Q: What does B2GP-PLYP-D3(BJ)//ωB97X-D3(BJ) give for gaseous CrI2⁺ (sextet, rearranged, cation of: chromium diiodide) (remark: the quartet is spin-contaminated, so the true gap may differ much)?
A: The electronic energy of the quartet relative to the sextet is 0.16 eV.

Q: What does transition-state theory on r2SCAN+rVV10 give for the reaction Si2H6(g) → SiH3* + SiH3* (dissociative adsorption) at two neighbouring atoms of a step's edge (bare Si and bare Si) on H-covered Si(001)-(2×1) with unrebonded SB step edges, apart from the reacting sites (surface supercell of 4.73 nm²) (remark: this method missed its lab check on barriers; a spin crossing wasn't calculated; its electronic state is in doubt)?
A: The log10(rate/s⁻¹) per free site from the gas at 1 Torr, 400 °C is -1.2, the log10(rate/s⁻¹) per free site from the gas at 1 Torr, 600 °C is -0.5, the log10(rate/s⁻¹) per free site from the gas at 1 Torr, 800 °C is 0.0, the log10(rate/s⁻¹) per free site from the gas at 1 Torr, 1000 °C is 0.4, the log10 of the rate constant in s⁻¹ from the adsorbed state at 400 °C is 6.7 and the log10 of the rate constant in s⁻¹ from the adsorbed state at 600 °C is 7.9.

Q: What does rev-vdW-DF2 give for H₂O on O-precovered Mo(110) (10.7 O/nm²) (A = 1.12 nm²) (remark: this method missed its lab check on clean surfaces; the layer rearranges into a lower form than its reference)?
A: The surface binding energy of the adsorbate, Eb (negative if bound) is -0.79 eV and the shift in adsorption energy vs. the clean surface (positive if weaker) is -0.10 eV.

Q: What does DFT-r2SCAN give for Ge_Ga at a c-type screw threading dislocation in GaN (gallium nitride) in P6₃mc, no. 186 (b = [0001], line direction [0001], lowest-energy core found, one defect every 10.4 Å along the line)?
A: The nearest-neighbour distance of Ge in the bulk, charge state +1 is 1.88 Å and the Löwdin partial charge of Ge in the bulk for the +1 charge state is 1.26 e.

Q: What does ωB97M-V//r2SCAN+rVV10 give for the reaction N-Hf(NEtMe)3* + NH3 → N-Hf(NH2)(NEtMe)2* + HNEtMe (co-reactant's ligand exchange; following N-H* + Hf(NEtMe)4 → N-Hf(NEtMe)3* + HNEtMe; the grafted Hf is bonded to one NH and one NH2 of the surface) on β-Si3N4(0001) with 6.0 NH2 and 6.0 NH per nm² (1.50 nm² cell) (remark: r2SCAN+rVV10 missed its lab check on barriers)?
A: The Ea (relative to the adsorbed state) is 1.03 eV, the transition-state energy relative to the separated reactants is 0.41 eV and the backward barrier from the adsorbed products is 0.43 eV.

Q: What does r2SCAN+rVV10//rev-vdW-DF2 give for *AlCl₃F → *AlCl₂F + *Cl on the Al/Rh-terminated RhAl(110) facet (remark: this method puts whole depositions too far uphill)?
A: The ΔrE for separately adsorbed species is -0.29 eV.

Q: What does a collision-limit estimate on CCSD(T)//PBE0-D3(BJ) with Lindemann falloff give for the gas-phase reaction WO2Cl → WO2 + Cl (remark: not checked against measurements)?
A: The log10(k_max / s⁻¹) at 300 °C in 100 Pa N₂, with k_max an upper bound on the rate constant is -27.3.

Task: estimate the ωB97M-V/C-PCM//B3LYP-D4 result for the rupture of the Ge–O linkage of Ge(OH)₃-OH by the F⁻ anion with water as solvent (associative attack at 1 molar etchant, with 3 more water molecules included explicitly) (remark: this method missed its lab check; the change with temperature is unreliable).
Answer: log10(k_Eyring/s⁻¹) per bond at 80 °C with 1 mol/L etchant 2.5

Task: estimate the DFT-PBEsol result for tetragonal ZrO₂ (P42/nmc) whose cation sites are 3.12% Al and 3.12% Sc and whose O sites are 1.56% vacant for charge compensation (fully relaxed, single Zr₃₀AlScO₆₃ SQS) (remark: the same calculation in r2SCAN+rVV10 missed its lab check).
Answer: average low-frequency dielectric constant at constant strain 47.5, smallest principal component of the clamped static dielectric tensor 21.6, intermediate principal static dielectric constant at constant strain 55.0 and largest eigenvalue of the static dielectric tensor at fixed strain 65.7

Task: estimate the PW6B95-D3(BJ)//ωB97X-D3(BJ) result for the gas-phase reaction Si(CH3)3(N(CH3)2) + SiH3NHSiH3 → Si(CH3)3(N(SiH3)2) + HN(CH3)2 (second reactant: a molecular model of an imide bridge; surface modeled: silicon nitride) (remark: not checked against measurements).
Answer: ΔH‡ (298 K, singlet path, vs. separated reactants) 95.1 kJ/mol

Task: estimate the RPBE on r2SCAN+rVV10 geometries result for a short-circuited SrRuO₃/PbTiO₃/SrRuO₃ (001) capacitor with a tetragonal P4mm film and RuO₂-terminated electrodes (21-cation-layer film, PbO termination, SrRuO₃ (cubic perovskite) strained to the film lattice, abrupt monodomain model) (remark: the same calculation in r2SCAN+rVV10 missed its lab check; carriers spilled into the film in r2SCAN+rVV10, so barriers and fields reflect a pinned band edge, not the interface; includes any change in the interface's bonding).
Answer: ferroelectric modulation of the electron barrier height (polarisation away from minus towards the electrode) 1.28 eV

Q: What does DFT-r2SCAN give for a suspended (110)-oriented film, 0.62 nm in thickness, of CoSi (cobalt silicide) in P2₁3, no. 198 (12-atomic-layer slab, Si-terminated on both sides, each cut 0.58 Å above the next Co/Si layer, transport along [1-10] at 300 K) (remark: not checked against measurements; magnetic here, unlike the bulk, perhaps spuriously; functionals differ widely on its moments)?
A: The ballistic conductance divided by width (Gb/W) is 1.29 G₀/nm, the specific ballistic conductance Gb/A is 0.161 ×10¹⁵ S/m², the ballistic G/A as a fraction of the bulk value is 2.45, the conductivity ratio σ/σ_bulk assuming equal, constant relaxation times is 4.23 and the majority-spin fraction of the ballistic conductance is 100 %.

Q: What does r2SCAN on r2SCAN+rVV10 geometries give for a surface N atom (bonded to H and 2 Si; 1.5 Å below the surface's top heavy atom) of amorphous Si2N2O with 1.7 NH2, 3.4 OH and 3.4 NH per nm² (remark: one small patch, and a learned potential made the glass; the surface is metastable, as it has a lower form)?
A: The atoms-in-molecules (AIM) charge on N in the ground state is -1.96 e and the QTAIM charge of N in the presence of the core hole, including the hole's charge is -1.52 e.

Q: What does PBE0-D3(BJ)//ωB97X-D3(BJ) give for the gas-phase reaction Hf(CH3)2Cp2 + HOSiH2OSiH2OH → Hf(OSiH2OSiH2OH)(CH3)Cp2 + CH4 (path: proton relay through the neighboring OH; second reactant: a molecular model of a pair of neighbouring silanols; surface modeled: silica) (remark: not checked against measurements; the direct proton transfer may be lower)?
A: The ΔH‡ (298 K, singlet path, vs. separated reactants) is 1.9 kJ/mol.

Q: What does DFT-r2SCAN give for an interstitial Fe atom (Feᵢ) in cubic diamond (C) (charge state -1, 1 unpaired electron) (remark: rough, as its spin state depends on the k-points)?
A: The distance between Fe and its nearest C neighbour is 1.69 Å, the spring constant for stretching between iron and the closest carbon atom is 35.8 eV/Å², the Fe–C distance (2nd to 3rd nearest C atoms) is 1.81 Å, the k_stretch(Fe–C) for the 2nd–3rd closest C atoms to Fe is 19.9 eV/Å², the Fe–C distance (4th nearest C atom) is 1.81 Å and the bond-stretching force constant k between Fe and its 4th closest C atom is 21.2 eV/Å².

Q: What does PBEsol (partly with r2SCAN force constants) + T-matrix and Boltzmann transport give for a W-for-C substitution (W_C) in 4H-SiC in P6₃mc, no. 186 (4H polytype, C(h) site, neutral, W relaxed off-site into an interstitial-vacancy-like configuration, defect concentration 1×10²⁰ cm⁻³) (remark: the same calculation in r2SCAN missed its lab check; from a small supercell, whose images affect the defect strongly)?
A: The mean inverse phonon lifetime at 2 THz from defect-induced force-constant changes alone is 0.40 ns⁻¹, the mean inverse phonon lifetime at 3 THz from defect-induced force-constant changes alone is 2.1 ns⁻¹, the mean inverse phonon lifetime at 4 THz from defect-induced force-constant changes alone is 7.7 ns⁻¹, the mean inverse phonon lifetime at 6 THz from defect-induced force-constant changes alone is 90 ns⁻¹, the mean inverse phonon lifetime at 8 THz from defect-induced force-constant changes alone is 190 ns⁻¹ and the mean inverse phonon lifetime at 12 THz from defect-induced force-constant changes alone is 170 ns⁻¹.